Ti4SnTe8 (R-3m, No. 166), neutral vacancy on the Ti sublattice (site 2 of 2), 26-atom supercell, elemental reference states
functional: DFT (PBEsol)
remark: doubtful
defect formation enthalpy ΔHf: 3.11 eV

Fe2Pt2PdNi3 (P4mm, No. 99), neutral vacancy on the Fe sublattice (next to 4 Ni, 4 Pd and 4 Pt), 32-atom supercell, elemental reference states
functional: DFT (PBEsol)
defect formation enthalpy ΔHf: 1.35 eV